Compound	Space group	Case	Functional	Remark	Result
Sm3SbO3	No. 12	missing O atom	r2SCAN, against HSE06's band edges	4f levels left out	defect's deepest level, from the nearer band edge 0.45 eV
Pb2GeTe3	No. 156	-	r2SCAN+rVV10	-	density 7.67 g/cm³; energy above competing phases 36 meV/atom; cohesive energy 3.28 eV/atom
AlIn2Sb3	No. 119	Fe interstitial	the study of a defect (r2SCAN+rVV10, against HSE06's band edges)	-	defect's formation energy in mid-gap, under the growth that favours it 2.33 eV; interstitial's formation energy in mid-gap, from its element 2.24 eV
BeSiAsP	Cc	-	r2SCAN meta-GGA	-	electronic permittivity by r2SCAN 9.19
ferroelectric orthorhombic ZrO2	-	H interstitial	r2SCAN, against HSE06's band edges	-	defect's donor level, below the conduction-band bottom 1.62 eV; defect's deepest level, from the nearer band edge 1.62 eV; defect's acceptor level, above the valence-band top 3.87 eV; formation energy of interstitial H⁺ at the valence-band top, from H2 gas -1.88 eV
SnPb4TeS4	No. 160	-	r2SCAN meta-GGA	-	volume 28 Å³/atom
Sn7Be8SiAs12P4	No. 1	-	r2SCANh	-	volume 21 Å³/atom
Cs2SeS	No. 44	-	G0W0 from r2SCAN (with r2SCAN's spin-orbit coupling added)	-	calculated least direct gap by G0W0 with spin-orbit coupling 3.99 eV; calculated excess of the least direct gap over the band gap by G0W0 with spin-orbit coupling 0.24 eV
Ni3In	Pm-3m	(110) surface	r2SCAN meta-GGA	-	surface energy 1.7 J/m2
InHf3N	No. 63	neutral missing N atom	r2SCAN meta-GGA	-	change of the net moment by a vacancy 0.00 μB
W2BaO6	No. 63	-	HSEsol	-	net magnetic moment 0.0 μB/atom
Al2MgSiN4	No. 31	-	HSE06 hybrid DFT	-	calculated least direct gap 5.82 eV
Ga16Bi8SeS31	No. 1	-	r2SCANh	-	calculated band gap 3.4 eV
Cr3V2Si3 (0 1 0)	No. 72	-	r2SCAN meta-GGA	-	surface energy 2.1 J/m2
AlFeHf (0 1 1)	No. 38	-	r2SCAN meta-GGA	-	surface energy 2.2 J/m2
MoSn6La17O36	No. 1	-	r2SCAN meta-GGA	the magnetic order is undecided	net magnetic moment 0.1 μB/atom